DFT results

Calculations on the neutral oxygen vacancy in Nb₄O₅ in #137 with r²SCAN yield a vacancy formation energy of the most electronegative element of 4.52 eV and a total magnetic moment change ΔM upon vacancy formation of 0.00 Bohr magnetons.
With r²SCAN+rVV10, we obtain for the neutral selenium vacancy in Al₂GeSe in #122 a vacancy formation energy of the most electronegative element of 4.27 eV and a total magnetic moment change ΔM upon vacancy formation of 0.00 Bohr magnetons.